Calculated properties

Formula; Symmetry; System; Method; Result
In8 Mg1 Se7; P3m1; long dopant–dopant distance; rev-vdW-DF2; computed E_LUMO − E_HOMO 0.000 eV
Ni1 S1 Te1; -; neutral S vacancy (V_S) in a sheet, simulation box of 36 atoms; DFT-r2SCAN; computed E_LUMO − E_HOMO 0.000 eV
Ge5 Si2; Imma; neutral Si vacancy (V_Si), simulation box of 28 atoms; DFT (LDA); computed E_LUMO − E_HOMO 0.000 eV
Rb4 S1 Se1; P4/mmm; neutral S vacancy (V_S), simulation box of 48 atoms; DFT-HSE06; computed E_LUMO − E_HOMO 0.847 eV
Ge2 Si13 Sn1; P-42m; In substitutional on Ge (In_Ge) (site 1 of 2), site fraction 1/4; DD-PBE0; computed E_LUMO − E_HOMO 0.000 eV
Al1 As8 Ga4 In3; Amm2; neutral Ga vacancy (V_Ga), simulation box of 32 atoms; DFT (LDA); computed E_LUMO − E_HOMO 0.000 eV
Cd4 Cs1 P3; P4/mmm; Sn substitutional on P (Sn_P) (4-fold site), site fraction 1/12; HSE12s; "computed E_LUMO − E_HOMO 0.000 eV; largest atomic spin magnetic moment 0.228 μ_B"
Ca1 Ni1 O3; R-3c; -; DFT (LDA); computed E_LUMO − E_HOMO 0.000 eV